First-principles data

r2SCAN predicts that double perovskite Sr2AlTaO6 (temperature: 300) has a lattice thermal conductivity along the most conductive direction at 300 K (BTE, r2SCAN) of 9.27 W/mK, a lattice contribution to the thermal conductivity at 300 K (directional average, single isotope per element, r2SCAN + BTE) of 9.29 W/mK, a proportion of heat-carrying phonon scattering due to four-phonon interactions in an r2SCAN BTE calculation at 300 K of 16.6 %, a phonon mean free path at 50% cumulative lattice thermal conductivity at 300 K (BTE, r2SCAN) of 7.2 nm, a lattice contribution to the thermal conductivity along a at 300 K (Boltzmann transport, r2SCAN functional) of 9.27 W/mK and a κL along b at 300 K (r2SCAN, phonon BTE) of 9.27 W/mK. r2SCAN predicts that In3GaPa12N24 [Cm] has a G of 80 GPa and a tensile modulus of 210 GPa. self-consistent phonons (a learned potential corrected by r2SCAN+rVV10, on DFT's structure as the potential relaxed it when warm) gives NaIrSe2 [P6_3/mmc] a vibrational free energy at 300 K from SCPH with an r2SCAN-corrected potential of -22.1 meV atom⁻¹, a SCPH volume V at T = 300 K with an interatomic potential corrected to the r2SCAN level of 20.85 Å^3/atom and a degree of anharmonicity at 300 K (SCPH, machine-learned potential corrected to r2SCAN+rVV10) of 0.17. r2SCAN predicts that CaLa2Y [R-3m] has a total magnetic moment per atom of 0.00 μB per atom. DD-RSH-CAM with spin-orbit coupling gives Cu4MoO5 [I-4] a computed band gap of 1.42 eV. r2SCAN gives thenardite-type Cd2SiO4 a total magnetic moment per atom of 0.00 μB per atom. r2SCAN predicts that Li2MgTiO4 [Pmn2_1] has a hydrostatic charge constant (dh) of 8.9 pC/N, a lowest eigenvalue of the piezoelectric strain tensor d_3jk (field along polar axis 3) of -11.8 pC/N, a max. piezoelectric shear coefficient d_shear of 33.5 pC/N and a maximum thickness-shear mode (TSM) coupling k² of 27.0 %. Meep, on r2SCAN predicts that Li2In2AlGe2As [Imm2] (gap: own, wavelength: 365, period: 100, width: 30, height: 150) has a wire grid polariser extinction ratio (ER) at 365 nm of 52.2 dB and an optical transmittance of the wire grid at a wavelength of 365 nm of 59 %.